Crystal, Space group, Functional, Remark, Pb3Si3N8–Hf3Si3N8 mixing energy (P-6 endmembers as reference) [meV atom⁻¹]
HfPb2Si3N8, Pm, DFT (PBEsol), doubtful: it includes the strain energy of another functional's geometry, -5.474